First-principles data

Ga2Al3As4Sb (R3m), (11-20) surface plane, film 6.2 angstroms in thickness; DFT (PBE); ionization potential 5.13 eV
zincblende magnesium selenide, (110) surface plane, film 8.4 angstroms in thickness; DFT (PBEsol); electron affinity 3.55 eV